First-principles data

Calculations on La2Zr2O7 (C2/m) (+1.5% biaxial strain in the (001) plane) with HSE06 hybrid DFT yield a theoretical band gap of 5.62 eV.

Calculations on rhombohedral Co3PtNb2 (R-3m, rhombohedral) with HSE06 hybrid DFT yield a theoretical band gap of 0.00 eV.